DFT results

At the DFT-r2SCAN level, Ca2PdZn in P4/mmm shows a ⟨V_Bader⟩(Ca) of 14.4 Å3, a ⟨V_Bader⟩(Pd) of 33.0 Å3 and a ⟨V_Bader⟩(Zn) of 29.3 Å3.

At the DFT-r2SCAN level, Ho4Zn5Ge6 in Cmc2_1, No. 36 shows a nearest-neighbour bond length d(Zn–Ge) of 2.48 Å, a shortest Ge–Ge distance of 2.49 Å and a nearest-neighbour bond length d(Ho–Ge) of 2.87 Å.

At the r2SCAN+rVV10 level, C9H9N5O3 in Cc, No. 9 shows an occupation n_2p per N atom of 3.1 and a N 2p-band center vs. VBM (occupied states) of -4.78 eV.

At the DFT-r2SCAN level, Ta4FeAs in P4/mcc shows a Ta-5d N(EF) per eV per Ta atom of 0.64, a Fe-3d N(EF) per eV per Fe atom of 0.83, an As-4s N(EF) per eV per As atom of 0.020 and an As-4p N(EF) per eV per As atom of 0.043.